Calculated properties

crystal & case & functional & remark & segregation energy from the film's middle (negative if favorable) [eV per La] \\
\hline
substrate-free Hf$_{0.5}$Zr$_{0.5}$O$_2$ film 6 cation layers thick, cut parallel to the (111) plane of the monoclinic P21/c crystal & Hf and Zr in alternate planes, bare, doped with 1 La for Hf and 1 interstitial H per 49 Å² cell, dopants in the outermost cation layer & PBEsol on r2SCAN+rVV10 geometries & the same calculation in r2SCAN+rVV10 missed its lab check & -2.496 \\
substrate-free ZrO$_2$ film 6 cation layers thick, cut parallel to the (001) plane of the antipolar Pbca crystal & 10.1 × 5.3 × 5.1 Å cell setting, bare surfaces, 2 Zr replaced by La in the topmost cation layer and 1 O removed from the slab per 53 Å² cell & PBEsol on r2SCAN+rVV10 geometries & the same calculation in r2SCAN+rVV10 missed its lab check; the doped film is only metastable with the dopants in the middle & -1.004 \\